1. PtZrS<sub>4</sub>, 2D sheet, uniaxial ΔL/L<sub>0</sub> = +2% along the in-plane direction orthogonal to a shortest lattice vector: PBEsol in-plane strain perpendicular to the loading direction -0.215 %